A neutral vacancy on the silver sublattice (V_Ag) (site 1 of 2) in Ba2Ag (space group P31m, #157) (barium-rich, 27 atoms/cell) was studied in PBEsol, where its formation energy E_f equals 0.47 eV. A neutral oxygen interstitial (O_i) in Ba2CaAu (space group R3m, #160) (28-site supercell, all Δμ = 0 relative to the elemental phases) was studied in HSE06 (remark: doubtful: it includes the strain energy of another functional's geometry), where its formation energy E_f equals -5.49 eV. Within PBEsol, neutral hafnium on the vanadium site (Hf_V) (site 1 of 4) in HfV8W3 (space group P3m1, #156) (36-site supercell, all Δμ = 0 relative to the elemental phases) is found to have a formation energy E_f of 1.28 eV. Neutral palladium on the zirconium site (Pd_Zr) in Sc2ZrPd (space group P4/mmm, #123) (32-site supercell, all Δμ = 0 relative to the elemental phases) was studied in vdW-DF3-opt2 (remark: doubtful: it includes the strain energy of another functional's geometry), where its formation energy E_f equals -0.95 eV.